DFT results

NbMoAs4 (P2/c), 2 + 2 superlattice by DFT (r2SCAN) → average volume per atom 17.6 Å^3/atom
Ta₂NiIrP₂ (#11), 4 + 4 superlattice by MACE-MPA-0 (machine-learned potential) → average volume per atom 13.8 Å^3/atom
Mo₂Ag₂CuAl₃ (#99) by EAM (force field) → average volume per atom 16.5 Å^3/atom
Zr2TeSeS2 (Pm), 1 + 1 superlattice by r2SCAN+D3(BJ) → average volume per atom 25.9 Å^3/atom